Calculations on one impact of a neutral 25 eV Cl atom on β-phase Si<sub>3</sub>N<sub>4</sub>(0001), clean and reconstructed (incidence along the surface normal, lateral distance 1.78 Å to the N atom 0.8 Å below the top and 0.46 Å to the Si atom 1.9 Å below the top, slab temperature 0 K) with PBEsol on r2SCAN geometries (remark: not checked against measurements; one trajectory, not a mean) yield a lasting energy change (of the relaxed slab holding the Cl and whatever left it, at rest, over the untouched slab and the free projectile) of -1.88 eV.
With r2SCAN+rVV10 on r2SCAN geometries, we obtain for one impact of a neutral 25 eV Ar atom on (2×1) O overlayer of 0.5 ML coverage on Mo(110), O in threefold hollows (θ = 0°, impact point 0.1 Å from the topmost atom, O, trajectory 0.10 Å from O sitting 1.1 Å above the top and 1.65 Å from top-level Mo, T = 0 K) (remark: not checked against measurements; one trajectory, not a mean) a lasting energy change (of the relaxed slab and whatever left it, at rest, over the untouched slab and the free projectile) of 0.45 eV.
With PBEsol on r2SCAN geometries, we obtain for one impact of a neutral 25 eV Xe atom on Si(100)-(2×1), with one Cl on each dimer atom (incident along the normal, aimed at a point 0.1 Å from the highest Si atom, on a line that passes 0.75 Å from Cl 1.9 Å above the top and 0.10 Å from Si at the top, slab at 0 K) (remark: not checked against measurements; one trajectory, not a mean) a lasting energy change (of the relaxed slab and whatever left it, at rest, over the untouched slab and the free projectile) of 4.33 eV.
With RPBE on r2SCAN geometries, we obtain for one impact of a neutral 5 eV Cl atom on a-SiO<sub>2</sub> (free OH areal density 1.4 nm⁻²) (incidence along the surface normal, lateral distance 0.34 Å to the O atom 0.6 Å below the top and 1.46 Å to the Si atom 1.2 Å below the top, slab temperature 0 K) (remark: not checked against measurements; one trajectory, not a mean; a learned potential made the glass) a lasting energy change (of the relaxed slab holding the Cl and whatever left it, at rest, over the untouched slab and the free projectile) of -0.21 eV.
Calculations on one impact of a neutral 75 eV Ar atom on clean (110)-oriented tungsten surface (normal incidence, impact parameter 0.87 Å to a topmost W and 0.84 Å to a second W 2.1 Å below the top, T = 0 K) with PBEsol on r2SCAN geometries (remark: not checked against measurements; a longer run might end differently; one trajectory, not a mean) yield a lasting energy change (of the relaxed slab and whatever left it, at rest, over the untouched slab and the free projectile) of 3.42 eV.